DFT results

La₂RuZn₆ (space group C2/m, monoclinic)
functional: r2SCAN
states at the Fermi level per eV per atom of its element (La 5d): 0.71
states at the Fermi level per eV per atom of its element (La 4f): 0.077
states at the Fermi level per eV per atom of its element (Ru 4d): 0.57
states at the Fermi level per eV per atom of its element (Zn 3d): 0.009

Ba₂Cu₂Sn (space group C2/c, monoclinic)
functional: r2SCAN
states at the Fermi level per eV per atom of its element (Ba 5d): 0.11
states at the Fermi level per eV per atom of its element (Cu 3d): 0.016
states at the Fermi level per eV per atom of its element (Sn 5s): 0.008
states at the Fermi level per eV per atom of its element (Sn 5p): 0.088

Pd₈Sb₂Zn (space group Immm, orthorhombic)
functional: r2SCAN
states at the Fermi level per eV per atom of its element (Pd 4d): 0.20
states at the Fermi level per eV per atom of its element (Zn 3d): 0.005
states at the Fermi level per eV per atom of its element (Sb 5s): 0.055
states at the Fermi level per eV per atom of its element (Sb 5p): 0.33

Pd₂Pt₉Ru (space group P4/mmm, tetragonal)
functional: r2SCAN
states at the Fermi level per eV per atom of its element (Ru 4d): 1.32
states at the Fermi level per eV per atom of its element (Pd 4d): 1.25
states at the Fermi level per eV per atom of its element (Pt 5d): 1.42